{"formula": "Ho2Mn2Co15", "sg": "R-3m, No. 166", "xc": "r²SCAN", "formation energy [eV per atom]": -0.12}